DFT results

When the reaction Si-O + HCl → Si-Cl + H-O of one molecule with one Si-O bond in HfSiO4 in non-crystalline form (at the bond with the lowest transition state found) is calculated with PBE0-D3(BJ) on r2SCAN+rVV10 geometries (remark: barely checked against measurements; a learned potential made the glass; probably about 0.2 eV too low, to judge by coupled cluster on molecules; the search is unsure in glasses with a metal; the molecule may have easier ways to react; the attacked bond doesn't fully break; includes the molecule's move from another atom, where it may react more easily), the ΔE‡ relative to the molecule's lowest minimum beside the bond is 0.90 eV. When the point defect Ta_Al in ordered In0.25Al0.75P (P-43m, #215) (an ordered alloy) is calculated with DD-RSH-CAM, the nearest-neighbor Ta-P distance (charge state +2) is 2.40 angstrom, the distance of the Ta atom from the lattice site, charge +2 is 0.01 angstrom, the nearest-neighbor Ta-P distance (charge state +1) is 2.42 angstrom, the distance of the Ta atom from the lattice site, charge +1 is 0.01 angstrom, the nearest-neighbor Ta-P distance (charge state 0) is 2.45 angstrom and the distance of the Ta atom from the lattice site, charge 0 is 0.01 angstrom. When a surface Zn atom (bonded to 4 O, and to O of the adsorbate; 1.1 Å below the adsorbate-free surface's top heavy atom; one of 2 alike) beside the adsorbed product of the step OH* + MeOH → OMe* + H2O on (0001) face of wurtzite-structure ZnO after hydroxylation, carrying 5.6 OH bridges per nm² (coverage 0.92 per nm²) is calculated with r2SCAN ΔSCF on r2SCAN+rVV10 geometries (remark: the slab has an unscreened polarization field; the slab's own field lowers the top's lines by roughly 0.2 eV against the substrate's; the product may have lower forms), the Zn 2p3/2 CLS relative to the substrate component is 0.42 eV and the Zn 2p3/2 initial-state shift vs. the substrate line is 0.10 eV. When the etch step (*O)SiF(CH3)2 + H2O(g) → *OH + SiF(CH3)2(OH)(g) (H2O breaking the last Si-O back bond) on α-cristobalite SiO2 cut along the (101) plane and hydroxylated to 4.9 Q³ Si–OH groups per nm² (1.63 nm² cell) is calculated with r2SCAN+rVV10 (remark: not checked against measurements), the reactant adsorption energy (negative if bound) is -0.71 eV, the ΔE (separated reactants → separated products) is 0.43 eV, the energy of reaction from infinitely separated reactants to surface-bound products prior to desorption is -0.39 eV and the desorption energy of the gas-phase product is 0.83 eV.